Calculated properties

| Compound | Symmetry | Method | Remark | Total-energy difference E − E_Imma [meV atom⁻¹] |
|---|---|---|---|---|
| vanadium disulfide (VS2) | P-3m1 | r2SCAN | doubtful: it includes the strain energy of another functional's geometry | -191.6 |
| fluorite-type SiO2 | Fm-3m | PBEsol | - | 1115 |